Simulation summary

## Sc2Hf2Pd9Pt3 (space group Fmm2)
PBEsol results
formation energy: -0.97 eV/atom

## ordered AlGaS2.5Se0.5 (space group C2, No. 5)
B1WC results
theoretical band gap: 2.07 eV